Calculated properties

With r2SCAN, we obtain for La2Pd2PBiO2 [P4mm] (remark: without LO-TO splitting) a top optical phonon of 383 cm⁻¹.
With r2SCAN, we obtain for FeP (iron monophosphide) [I41md] (remark: doubtful; without LO-TO splitting) a top optical phonon of 410 cm⁻¹.
With r2SCAN, we obtain for CoGeTa [P4/nmm] (+1.5% strain along [001], no Poisson relaxation) (remark: without LO-TO splitting) a top optical phonon of 318 cm⁻¹.
Calculations on ordered Mg0.8Zn0.2Se [I4/m] with HSE06 (remark: without LO-TO splitting) yield a top optical phonon of 235 cm⁻¹.
Calculations on MgBeGe2As4 [I-4] (on the lattice of MgBeGe2P4) with r2SCAN (remark: without LO-TO splitting) yield a top optical phonon of 569 cm⁻¹.
With HSE06, we obtain for As3Ga3InSb [P3m1] (remark: without LO-TO splitting) a top optical phonon of 263 cm⁻¹.
Calculations on MgSSe2Zn2 [P3m1] with PBEsol (remark: without LO-TO splitting) yield a top optical phonon of 294 cm⁻¹.
Calculations on BeMgTe6Zn4 [P3m1] with PET-OMat-S (machine-learned potential) (remark: without LO-TO splitting) yield a top optical phonon of 459 cm⁻¹.